Simulation summary

| formula | case | theory | dipole moment at a separation of 0.45 Å [D] | dipole moment at a separation of 0.5 Å [D] | dipole moment at a separation of 0.6 Å [D] | dipole moment at a separation of 0.7 Å [D] | dipole moment at a separation of 0.8 Å [D] | dipole moment at a separation of 0.9 Å [D] |
|---|---|---|---|---|---|---|---|---|
| Be–Pb pair (neutral atoms, isolated) | lowest electronic state located, positive if the negative end points away from Pb | scalar-relativistic r2SCAN | -0.24 | -0.30 | -1.03 | 0.41 | 0.97 | 1.30 |